Crystal; Symmetry; Case; Theory; Remark; Result
beta-Si3N4; P63/m; Hf on Si's site next to Mg on Si's site, charge 0, atom: Mg with 4 N at 1.92 to 2.13 Å, part of the defect; HSE06 ΔSCF on r2SCAN geometries; "such values missed their lab check, which had only other elements; the frozen core may make Mg's shifts 10 to 20% too large"; core-level Mg 2p binding-energy shift (relative to Mg on Si's site at charge -2) 1.68 eV
monoclinic hafnia; P2_1/c; defect pair of Nb at the Hf position and Mg at the Hf position (Nb_{Hf}–Mg_{Hf}), charge -1, atom: Mg with 7 O at 2.05 to 2.44 Å, part of the defect; PBEsol ΔSCF on r2SCAN geometries; "such values missed their lab check, which had only other elements; the frozen core may make Mg's shifts 10 to 20% too large"; core-level Mg 2p binding-energy shift (relative to Mg on Hf's site at charge -2) 0.36 eV
hexagonal boron nitride; -; defect pair of Mg at the B position and Mg at the B position (Mg_{B}–Mg_{B}), at the measured lattice, charge 0, atom: Mg with 5 N at 1.95 to 2.43 Å and 2 B at 2.34 to 2.43 Å, part of the defect; HSE06 ΔSCF on r2SCAN geometries; "such values missed their lab check, which had only other elements; the frozen core may make Mg's shifts 10 to 20% too large"; core-level Mg 2p binding-energy shift (relative to Mg on B's site at charge -1) 2.83 eV
monoclinic zirconium dioxide; P2_1/c; defect pair of Mg at the Zr position and C at the O position (Mg_{Zr}–C_{O}), charge -2, on the O site with 3 Zr at 2.05 to 2.16 Å, atom: Mg with 6 O at 2.03 to 2.32 Å, part of the defect; r2SCAN ΔSCF; "such values missed their lab check, which had only other elements; the frozen core may make Mg's shifts 10 to 20% too large"; "core-level Mg 2p binding-energy shift (relative to Mg on Zr's site at charge -2) 0.11 eV; initial-state part of the Mg 2p shift (relative to Mg on Zr's site at charge -2) 0.15 eV; final-state (screening) part of the Mg 2p shift (relative to Mg on Zr's site at charge -2) -0.04 eV"
zinc-blende gallium(III) phosphide; -; defect pair of a P monovacancy and Mg at the Ga position (V_{P}–Mg_{Ga}), charge 0, atom: Mg with 3 P at 2.49 to 2.51 Å, part of the defect; HSE06 ΔSCF on r2SCAN geometries; "such values missed their lab check, which had only other elements; one k-point can split like atoms by about 0.3 eV; the frozen core may make Mg's shifts 10 to 20% too large"; core-level Mg 2p binding-energy shift (relative to Mg on Ga's site at charge -1) 1.18 eV
zinc-blende gallium(III) arsenide; -; defect pair of Si at the Ga position and Mg at the Ga position (Si_{Ga}–Mg_{Ga}), charge 0, atom: Mg with 4 As at 2.53 to 2.57 Å, part of the defect; PBEsol ΔSCF on r2SCAN geometries; "such values missed their lab check, which had only other elements; one k-point can split like atoms by about 0.3 eV; the frozen core may make Mg's shifts 10 to 20% too large"; core-level Mg 2p binding-energy shift (relative to Mg on Ga's site at charge -1) 0.29 eV
wurtzite aluminum nitride; P6_3mc; defect pair of Zr at the Al position and Mg at the Al position (Zr_{Al}–Mg_{Al}), charge 0, atom: Mg with 4 N at 1.99 to 2.07 Å, part of the defect; r2SCAN ΔSCF; "such values missed their lab check, which had only other elements; the frozen core may make Mg's shifts 10 to 20% too large"; "core-level Mg 2p binding-energy shift (relative to Mg on Al's site at charge -1) 0.60 eV; initial-state part of the Mg 2p shift (relative to Mg on Al's site at charge -1) 0.63 eV; final-state (screening) part of the Mg 2p shift (relative to Mg on Al's site at charge -1) -0.03 eV"